First-principles data

formula & case & functional & remark & adsorption energy (negative if bound) [eV] \\
\hline
Co(CO)3(NO) adsorbed on Si(111), with one H on each top Si atom & coverage 0.87 per nm², intact & HSE06-D3//r2SCAN+rVV10 & not checked against measurements & -0.38 \\